DFT results

Sr$_{3}$Au$_{4}$Al$_{4}$(110) slab in I$\bar{4}$3m / DFT-PBEsol (remark: perhaps lowered by a distortion) / surface energy 0.95 J/m^2
LaPt$_{4}$Ga$_{6}$(11$\bar{2}$2) slab in P$\bar{6}$m2 / r2SCAN+rVV10 / surface energy 1.45 J/m^2
zinc-blende Ge$_{0.5}$Si$_{0.5}$(110) slab in F$\bar{4}$3m / DFT (r2SCAN) (remark: on (110), next to Ge and Si) / final-state energy for H$_{2}$ dissociation onto adjacent sites (r2SCAN) -1.45 eV
Cs2TiO(P2O7) in Pnma / DFT (r2SCAN) / ρ$_{calc}$ 3.54 g/cc / E$_{compound}$ − E$_{competing}$ phases 8 meV atom⁻¹ / energy of cohesion 5.41 eV per atom
Nd$_{3}$GdAl$_{4}$O$_{12}$ in Pm, v$_\text{O}^{0}$ defect / DFT (r2SCAN) (remark: 4f moments left out) / total magnetic moment change ΔM upon vacancy formation 0.00 Bohr magnetons
TlSeS$_{2}$(10$\bar{1}$) slab in P1 / r2SCAN+rVV10 / surface energy 0.23 J/m^2
YAl3N4 in Cm, Co on Al's site / r2SCAN, against HSE06's band edges / donor energy level below the bottom of the conduction band 2.79 eV / acceptor ionization energy ΔE$_{A}$ from the valence band edge 1.83 eV / deepest defect transition level, from the nearer of the VBM and CBM 1.83 eV
NaPbBi$_{2}$ in Cmm2 / DFT (r2SCAN) / magnetization M 0.00 Bohr magnetons per atom
NaLiTe(010) slab in Pnma / r2SCAN+rVV10 / ionisation energy I at the semilocal level 4.79 eV / E$_{vac}$ − E$_{CBM}$ (semilocal DFT) 1.57 eV
ordered BaZr$_{0.125}$Ti$_{0.875}$O$_{3}$(110) slab in I4mm / DFT (r2SCAN) / surface energy 1.35 J/m^2
Zr$_{6}$CN in P$\bar{3}$1c, Nb at infinite dilution / DFT (r2SCAN) / solution energy of Nb 0.34 eV / E$_{sol}$(Nb) at the solubility limit 0.34 eV / lattice volume change per dissolved niobium atom -4.6 Å^3
Mg$_{16}$Ta$_{7}$VN$_{24}$ in Pm, spin-restricted / r2SCANh / ρ$_{calc}$ 5.45 g/cc
Cu$_{3}$ScO$_{6}$ in Cmmm / DFT (r2SCAN) / ρ$_{calc}$ 5.43 g/cc / E$_{compound}$ − E$_{competing}$ phases 51 meV atom⁻¹ / energy of cohesion 4.66 eV per atom
CuC6O2NH4 in P21/c / hybrid DFT (HSE06) / calculated band gap 2.53 eV
In$_{3}$Se$_{4}$ in R$\bar{3}$m / DFT-PBEsol / atomic volume 24.9 A^3/atom
Mg$_{2}$MoO$_{4}$ in P4$_{1}$22 / r2SCAN+U / E$_{f}$ -2.59 eV per atom
Hf$_{2}$CS MAX phase(0001) slab / r2SCAN+rVV10 / surface energy 1.91 J/m^2
Y$_{2}$Pd$_{5}$Ga$_{5}$(012) slab in Pmmm / DFT (r2SCAN) / work function φ 3.69 eV
FeSi$_{15}$(CN$_{2}$)$_{8}$N$_{16}$ in P1 / r2SCAN0 / E$_{f}$ -0.71 eV per atom
Zn3Te2Se in Imm2, (130) surface / DFT (r2SCAN) / surface energy 0.47 J/m^2
Ta$_{2}$S(001) slab in P4/nmm / r2SCAN+rVV10 / surface energy 0.36 J/m^2
LiTaF6 in R-3 / DD-r2SCANH with spin-orbit coupling / calculated band gap 12.03 eV
In$_{5}$SnSb$_{3}$Te in P1 / the study of doping limits (r2SCAN, against HSE06's band edges) / n-type doping limit below the CBM -0.33 eV / p-type doping limit above the VBM 0.27 eV
La$_{3}$Ge$_{5}$ in Fdd2 / DFT (r2SCAN) / magnetization M 0.00 Bohr magnetons per atom
AgZn2InPo4 in I-42m, (001) surface / DFT (r2SCAN) / surface energy 0.26 J/m^2
Ti$_{6}$ON$_{5}$ in C2/m / DFT (r2SCAN) / magnetization M 0.00 Bohr magnetons per atom
CaHg2ZnTe4 in I-4 / r2SCAN+rVV10 / atomic volume 35.0 A^3/atom
Ta$_{5}$Re$_{3}$ in P4/mmm / r2SCAN+rVV10 / calculated band gap 0.00 eV
Eu3Ge5 in P-62m, (10-10) surface / DFT (r2SCAN) (remark: on the EuGe side of (10−10), with the saddle 0.09 eV below the gas) / dissociative adsorption barrier of gas-phase NH$_{3}$ (r2SCAN) 0.00 eV
Sr$_{2}$BiV$_{3}$O$_{11}$(001) slab in P$\bar{1}$ / DFT (r2SCAN) / r²SCAN adsorption energy E$_{ads}$ of molecularly adsorbed H$_{2}$ -0.10 eV
TiCo$_{2}$Al$_{5}$ in I4/mmm / DFT (r2SCAN) / ΔE for the lowest-energy site swap of two unlike atoms 1.83 eV
ordered Cd$_{0.2}$Zn$_{0.8}$Te in I$\bar{4}$ / r2SCAN+rVV10 / hydrogenic donor ionization energy E$_{D}$ 14.0 meV / effective donor Bohr radius a$_{D}$ 49.2 Å / static dielectric constant for point-charge screening 10.4